Simulation summary

Q: What does LDA give for a (111) superlattice of rock-salt MgO and BeO (5 and 1 cation planes in turn, stress-free) (remark: not checked against measurements)?
A: The energy relative to 0.833 rock-salt MgO + 0.167 wurtzite BeO is 148.2 meV per formula unit.